[PBEsol] Hf2TiCrC4 [C2/m], (010) surface, 7.8 Å film: density of states within about 0.2 eV of the Fermi level = 0.397 states/eV per atom, largest spin moment on one atom = 0.000 μB, spin polarisation near the Fermi level = 0.15 %
[EAM (force field)] Ni8CuAg5 [No. 38]: transverse speed of sound in a polycrystal = 1.965 km/s, elastic Debye temperature = 275.5 K
[PET-OMat-S (machine-learned potential)] ZrTeS4, Nb substituting for Te in a sheet, sublattice concentration 1/6: substitution energy = -2.79 eV
[HSE06] Pu2Ni2Sn [P4/mbm], (100) surface, 7.0 Å film (remark: not the ground state): magnetic moment = 2.11 μB per atom
[PBEsol] Hf6Nb6Sn3Si [No. 148]: density of states within about 0.4 eV of the Fermi level = 0.977 states/eV per atom, energy of mixing from Hf3Nb3Si2 and Hf3Nb3Sn2 in the R-3 structure = -6.220 meV/atom
[r2SCAN+SOC] In4Al3As2Sb5 [No. 8], Zn substituting for Al (next to 4 Sb), sublattice concentration 1/9 (remark: doubtful: it includes the strain energy of another functional's geometry): substitution energy = 0.59 eV
[r2SCAN] Rh2Cd5 [No. 55]: lattice constant a = 5.659 Å, lattice constant b = 10.67 Å, lattice constant c = 4.374 Å
[Stillinger-Weber (force field)] Hg5S2Te3 [No. 119] (remark: without LO-TO splitting): highest zone-center phonon = 329 cm⁻¹